First-principles data

Task: estimate the r²SCAN result for LaCoN (No. 131).
Answer: D_calc 7.05 g/cc, energy of cohesion 5.33 eV atom⁻¹ and total density of states (TDOS) at EF 0.259 per eV per atom

Q: What does r2SCAN+rVV10 give for Zr2TiN4 (No. 166)?
A: The magnetic moment per atom is 0.0 μB per atom.

Q: What does r2SCAN+rVV10 give for ordered KNaSe1.5S1.5 (No. 1)?
A: The lowest Γ-point optical vibrational wavenumber is 53 cm⁻¹ and the highest Γ-point phonon frequency including LO–TO splitting is 367 cm⁻¹.

Q: What does GGA-PBEsol give for KCu8Se2 (No. 65)?
A: The line resistivity at 8 nm linewidth and 300 K (square cross-section) is 25.4 micro-ohm cm.

Q: What does r²SCAN give for Ir3Zn2Ge (No. 189)?
A: The average volume per atom is 14 Å³/atom.

Task: estimate the r2SCAN+rVV10 result for BPS4 (No. 23).
Answer: DOS effective mass of electrons mde 1.811 m_e, lightest principal electron mass 0.783 m_e, electron effective mass in the heaviest direction 2.806 m_e, minimum vertical separation between the two lowest conduction bands near the CBM 1.54 eV, hole density-of-states effective mass 2.937 m_e and hole effective mass in the lightest direction 0.932 m_e

Q: What does r2SCAN, from the optical spectrum give for CaLuBe2B2 (No. 187)?
A: The free-carrier plasma energy is 4.86 eV.

Task: estimate the r2SCAN+rVV10 result for BiAlF6 (R-3).
Answer: heat of formation -3.2 eV atom⁻¹

Task: estimate the r2SCAN+rVV10 result for beta-ZrSi (Cmcm).
Answer: magnetic moment per atom 0.0 μB per atom

Task: estimate the r2SCAN+rVV10 result for K2Sn(BO3)2 (No. 166).
Answer: total (electronic + ionic) dielectric constant 7

Task: estimate the r2SCAN+rVV10 result for Na5CaSnSb (No. 187).
Answer: heat of formation -0.5 eV atom⁻¹

Q: What does G0W0 with spin-orbit coupling give for KGa2H2Te (No. 8)?
A: The computed band gap is 2.0 eV.